Computed values

With DFT-HSE06, we obtain for C on Si's site with added H near the interface of nitrided SiO2 on the polar faces of 4H-SiC (0.7 Å into the 4H-SiC from interface 1, the Si face, (0001), of 4H-SiC against nitrided SiO2) (remark: one site in one model; not checked against measurements) an E_bind of H (isolated-atom reference, positive = stable against loss of the atom), same charge -1 with and without the atom of 3.54 eV and a H binding energy relative to the gas-phase atom (positive when bound, electron chemical potential at the 4H-SiC CBM) of 3.52 eV.